Simulation summary

formula  case  theory  remark  result
a-Ga-Zn-O (cation ratio Ga:Zn = 1:1)  Zn atom (bonded to 4 O at 1.87 to 1.97 Å), pristine structure from quench run 1  HSE06 on r2SCAN geometries  such values missed their lab check; a learned potential made the glass  quadrupole coupling C_Q of ⁶⁷Zn -19.8 MHz
a-InGaZnO4 at a low density of 4.75 g/cm³  Zn atom (bonded to 4 O; 3.48 Å from the defect) at an O vacancy (charge 0; the missing O was bonded to 3 In and 1 Ga; nearest metals In at 2.0 Å, Ga at 2.0 Å, In at 2.2 Å, In at 2.5 Å and Zn at 3.5 Å)  r2SCAN  such values missed their lab check; a learned potential made the glass  quadrupole coupling C_Q of ⁶⁷Zn -16.3 MHz; field-gradient asymmetry η 0.77